Simulation summary

With r2SCAN+rVV10, we obtain for Cd2Sn2As3P (space group C2) a calculated band gap of 0.18 eV.
With r²SCAN, we obtain for λ-MoFe2 a shear modulus of 107 GPa and a Young's modulus of 273 GPa.
With r²SCAN, we obtain for CoBe3 (space group I4/mmm) a bulk modulus of 163 GPa.
Calculations on GaGeTe (gallium germanium telluride) (space group R-3m) with r2SCAN+rVV10 yield a volume of 27.8 Å³/atom.
With r2SCAN+U, we obtain for the (10-10) surface of K4MnF6 (space group R-3c) a surface energy of 0.44 J/m2.
Calculations on the (041) surface of Sc2Ni3Ga5 (space group Cmc21) (without spin polarization) with r²SCAN yield a surface energy of 1.42 J/m2.
With r²SCAN, we obtain for YCo2B2 (space group I4/mmm) a formation energy of -0.53 eV/atom.
Calculations on Ga2MoO6 (space group P42/mnm) with r2SCAN+rVV10 yield a formation energy of -2.07 eV/atom.
With r²SCAN, we obtain for AgMgF3 (space group Imma) a density of 5.28 g/cm³ and a cohesive energy of 4.22 eV/atom.
Calculations on o-lithium manganese(III) oxide with r2SCAN+U yield a density of 4.23 g/cm³ and an energy above competing phases of 10 meV/atom. When it is measured, the density is 4.2 g/cm³ (orthorhombic).
With derived from the RPA on formation and cohesion (on r2SCAN's orbitals), we obtain for B1 titanium carbide a heat of formation per weight by the RPA of 2.917 kJ/g.
Calculations on the (210) surface of POBr3 (phosphorus oxybromide) (space group Pnma) with r2SCAN+rVV10 yield a surface energy of 0.13 J/m2.
With r2SCAN+rVV10, we obtain for Rb2Sb2Te5 (space group P-1) a formation energy of -0.48 eV/atom.
With r²SCAN, we obtain for the (120) surface of Zn4BeS5 (space group I-4) an ionization potential of 6.41 eV.
Calculations on VMn3P4 (space group Pm) with r²SCAN yield a density of 5.29 g/cm³, an energy above competing phases of 10 meV/atom, a cohesive energy of 4.13 eV/atom and a states at Fermi level of 0.42 per eV per atom.
With PBEsol, we obtain for the (111) surface of LiPtAl2 (space group Fm-3m) a work function of 3.38 eV.